## Co$_3$Si$_2$ (cobalt silicide) (P4/mmm), on the lattice of Co3Al2
DFT-r2SCAN results
density of states within about 0.2 eV of the Fermi level: 0.416 states/eV per atom
largest spin moment on one atom: 2.059 μB

## HfZrZn2Ga4 (I4/mmm), +0.5% biaxial strain in the (110) plane
rMS-RPBEl results
density of states within about 0.2 eV of the Fermi level: 0.265 states/eV per atom

## intermetallic Cr$_8$Al (I4/mmm), -1% uniaxial strain along [001]
DFT-r2SCAN results
density of states within about 0.2 eV of the Fermi level: 0.667 states/eV per atom
energy relative to the unstrained cell: 1.508 meV/atom
uniaxial stress, positive in tension: -4.400 GPa

## intermetallic YbNiIn$_2$ (Cmcm), -2% uniaxial strain along [010]
HSE12s results
density of states within about 0.2 eV of the Fermi level: 0.320 states/eV per atom

## Hf$_2$Pb$_2$C (hafnium lead carbide) (R$\bar{3}$m)
rMS-RPBEl results
density of states within about 0.2 eV of the Fermi level: 0.621 states/eV per atom

## Lu3TlC (Pm-3m)
DFT (LDA) results
density of states within about 0.2 eV of the Fermi level: 0.126 states/eV per atom

## Al$_3$Te$_2$Se$_2$ (C2/m), +0.75% biaxial strain in the (100) plane
DFT-r2SCAN results
density of states within about 0.2 eV of the Fermi level: 0.217 states/eV per atom
energy relative to the unstrained cell: 0.911 meV/atom
mean in-plane stress, positive in tension: 0.799 GPa

## intermetallic PdNiInSn (P4mm), on the lattice of PdNiInBi
DFT-HSE06 results
density of states within about 0.2 eV of the Fermi level: 0.288 states/eV per atom
mean Fermi velocity: 9.205 10⁵ m/s

## intermetallic Hf$_5$RhNi$_4$ (P4/mmm)
r2SCAN-L results
density of states within about 0.2 eV of the Fermi level: 0.864 states/eV per atom

## VW$_2$Se$_6$ (vanadium tungsten selenide) (P$\bar{3}$1m)
LDA (VWN) results
remark: doubtful
density of states within about 0.2 eV of the Fermi level: 0.360 states/eV per atom

## CeBiTe (cerium bismuth telluride) (P4/nmm), -4.5% biaxial strain in the (100) plane, other dimensions held
DFT-PBEsol results
remark: doubtful
density of states within about 0.2 eV of the Fermi level: 2.840 states/eV per atom

## AsSe$_2$ (P$\bar{3}$m1)
AM05 results
density of states within about 0.2 eV of the Fermi level: 0.685 states/eV per atom